{"formula": "Y7Ru2Rh4Cl2", "sg": "I4/mmm", "xc": "r2SCAN+rVV10, from the Fermi surface", "mean free-carrier plasma frequency ω_pl [eV]": 3.31}
{"formula": "thorium molybdate", "sg": "No. 87", "xc": "r2SCAN", "D_calc [g/cm³]": 4.36, "cohesive energy (E_coh) [eV/atom]": 6.32, "lab value": "ThMo2O8 (β (orthorhombic, low-temperature), Pbca): density 5.01 g/cm³"}
{"formula": "Cs2SrPbF6", "sg": "No. 148", "xc": "r2SCAN", "net magnetization [μ_B/atom]": 0.00}
{"formula": "AgAlGe", "sg": "No. 40", "xc": "r2SCAN", "net magnetization [μ_B/atom]": 0.00}
{"formula": "Y2NS", "sg": "No. 166", "xc": "r2SCAN", "room-temperature resistivity [μΩ-cm]": 31.6}
{"formula": "Tl2GeI4", "sg": "No. 55", "xc": "r2SCAN+rVV10", "elastic shear modulus [GPa]": 7.8, "Young's modulus [GPa]": 20.4}
{"formula": "Cs2BiReO6", "sg": "No. 8", "xc": "r2SCAN, of the electrons alone, at long wavelengths", "optical refractive index": 1.734, "birefringence magnitude": 0.082}
{"formula": "ordered SrMg1.5Cd0.5As2", "sg": "No. 8", "xc": "r2SCAN+rVV10", "net magnetization [μ_B/atom]": 0.00}
{"formula": "silver tetrachloropalladate", "sg": "No. 123", "xc": "r2SCAN+rVV10", "calculated Kane energy at the minimum direct band gap [eV]": 0.00}
{"formula": "Cs2ReI6", "sg": "No. 225", "xc": "r2SCAN+rVV10", "largest atom-resolved magnetic moment [μB]": 2.12, "magnetization [T]": 0.00, "energy gain of the FM state over the most stable alternative spin configuration [meV per magnetic atom]": -16}
{"formula": "BaSrAl8", "sg": "P4/mmm", "xc": "r2SCAN", "D_calc [g/cm³]": 3.19, "energy above the convex hull of competing phases [meV per atom]": 3, "cohesive energy (E_coh) [eV/atom]": 3.52, "N(E_F) [per eV per atom]": 0.25}
{"formula": "NaLaRhH5", "sg": "No. 129", "xc": "r2SCAN", "atomic volume [Å³ per atom]": 12.8}